crystal & system & theory & remark & ΔE_B(Zn 1s, initial state) with respect to the pristine-film Zn average [eV] & initial-state zinc 1s core-electron binding energy minus that of the same atom without the defect [eV] \\
\hline
amorphous InGaZnO4 (cooled at 3 K/ps) & Zn atom (bonded to 4 O; 3.70 Å from the defect) at an O vacancy (charge +2; the missing O was bonded to 1 In, 1 Ga and 2 Zn; nearest metals Zn at 2.2 Å, In at 2.5 Å, Ga at 2.7 Å, Zn at 3.0 Å and In at 3.5 Å) & r2SCAN & not checked against measurements; a learned potential made the glass; includes a lasting rearrangement of the glass; without the cell's charged background, about 0.2 eV higher per unit of positive charge; with the core hole its sign may differ & 0.25 & 0.11 \\
non-crystalline In–Ga–Zn oxide with [In]:[Ga]:[Zn] = 5:1:6 & Zn atom (neighbours O at 1.95, 1.98 and 2.08 Å; H at 1.75 Å; nearest metal Zn at 2.80 Å; 1.75 Å from the defect) at interstitial H (charge -1; as H on metal; nearest metals Zn at 1.7 Å, Zn at 1.8 Å, Zn at 2.7 Å, Zn at 3.1 Å and Zn at 3.2 Å) & r2SCAN & not checked against measurements; a learned potential made the glass; usually not the lowest form at this charge; without the cell's charged background, about 0.2 eV higher per unit of positive charge; with the core hole its sign may differ & 0.35 & 0.04 \\
amorphous indium-zinc oxide (1:2 In:Zn) & Zn atom (bonded to 4 O; 2.65 Å from the defect) at interstitial H (charge +1; as a hydroxyl; nearest metals Zn at 2.4 Å, Zn at 2.6 Å, Zn at 2.6 Å, Zn at 2.6 Å and Zn at 2.7 Å) & r2SCAN & not checked against measurements; a learned potential made the glass; the structure isn't a minimum in HSE06; without the cell's charged background, about 0.2 eV higher per unit of positive charge; with the core hole its sign may differ & -0.23 & 0.04 \\
amorphous indium-zinc oxide (1:3 In:Zn) & Zn atom (bonded to 3 O; to 4 O without the defect; 1.68 Å from the defect) at an O vacancy (charge 0; the missing O was bonded to 1 In and 3 Zn; nearest metals Zn at 1.7 Å, In at 1.9 Å, Zn at 1.9 Å, Zn at 2.2 Å and Zn at 3.0 Å) & r2SCAN & not checked against measurements; a learned potential made the glass; it may ionize in a larger cell; with the core hole its sign may differ & 0.61 & 0.70 \\